Computed values

We ran r2SCAN+rVV10 on orthorhombic Sr<sub>4</sub>GaSb (Pmn2<sub>1</sub>) and found that its net magnetic moment μ is 0.0 μ_B/atom.
We ran r2SCAN+rVV10 on monoclinic BaPbOTe (C2/m) and found that its theoretical density is 6.24 g/cm^3, its energy relative to competing phases is 85 meV/atom and its cohesive energy of the solid is 4.36 eV atom⁻¹.
We ran r2SCANh on AuIrTe4 (P2/m) and found that its mean atomic volume is 27 Å³/atom.
We ran r2SCAN+rVV10 on NbXe8I7F56 (I4) and found that its theoretical density is 4.26 g/cm^3, its energy relative to competing phases is 13 meV/atom and its cohesive energy of the solid is 2.44 eV atom⁻¹.
We ran r2SCAN on a neutral O vacancy in Zr3O4Te2 (I4/mmm) (O-rich) and found that its formation energy is 5.6 eV.
We ran r2SCAN on an interstitial chlorine atom (Cl<sub>i</sub>) in tetragonal Co<sub>9</sub>Si<sub>4</sub>B<sub>2</sub> (I-42m) (remark: with the framework broken) and found that its binding energy of a single interstitial Cl atom is -3.86 eV.
When rhombohedral Li<sub>4</sub>CaP<sub>2</sub> (R-3m) is calculated with r2SCAN, the net magnetic moment μ is 0.0 μ_B/atom.
We ran derived from HSE06, and from the study of self-trapping (r2SCAN+rVV10, with the carrier's self-interaction removed), with any spin-orbit correction on Li2MgZrO4 (I-4m2) and found that its calculated band gap (including any spin-orbit correction) minus the self-trapped hole level depth is 2.53 eV.
When tetragonal Mg<sub>3</sub>BeS<sub>4</sub>(102) (I-42m) is calculated with r2SCAN, the E<sub>vac</sub> − E<sub>VBM</sub> is 6.5 eV.
When tetragonal ScInS<sub>3</sub> (I4<sub>1</sub>/amd) is calculated with r2SCAN, the energy of the next band above the CBM at the same k-point, relative to the CBM is 0.07 eV, the smallest separation ΔE<sub>min</sub> to the next band for near-edge hole states is 0.00 eV, the effective hole mass m<sub>h</sub>* along the direction of smallest mass is 2.41 m₀, the hole effective mass in the heaviest direction is 10.21 m₀, the splitting between the spin-up and spin-down valence band maxima is 0.00 eV and the splitting between the top two valence bands at the VBM is 0.21 eV.
We ran r2SCAN+rVV10 on LiBiSn3Te5 (R3m) and found that its theoretical density is 6.43 g/cm^3, its energy relative to competing phases is 8 meV/atom and its cohesive energy of the solid is 3.09 eV atom⁻¹.
When orthorhombic Zr<sub>3</sub>TiN<sub>4</sub>(201) (Cmmm) is calculated with r2SCAN, the workfunction is 2.2 eV.
We ran r2SCAN+rVV10 on monoclinic Ba<sub>2</sub>Ag<sub>2</sub>Te<sub>3</sub> (C2/m) and found that its calculated E<sub>g</sub> (direct) is 1.70 eV.
We ran r2SCAN+rVV10 on RbGaSn3 (I4mm) and found that its elongation ratio of the Wulff shape is 1.06, its flatness of the equilibrium crystal shape is 1, its surface area fraction of the dominant form on the equilibrium crystal shape is 38 %, its ⟨γ⟩_Wulff is 0.50 J m-2, its energy of formation of a 5 nm nanocrystal is -0.054 eV atom⁻¹ and its Wulff shape sphericity Ψ is 0.95.
When monoclinic Sr<sub>2</sub>SiS<sub>4</sub> (P2<sub>1</sub>/m) is calculated with derived from HSE06, and from the study of self-trapping (r2SCAN+rVV10, with the carrier's self-interaction removed), with any spin-orbit correction, the calculated band gap (including any spin-orbit correction) minus the self-trapped hole level depth is 2.12 eV.
We ran r2SCAN on monoclinic NaBa<sub>17</sub>Cr<sub>12</sub>S<sub>36</sub>(100) (C2) and found that its surface formation energy is 0.7 J m-2.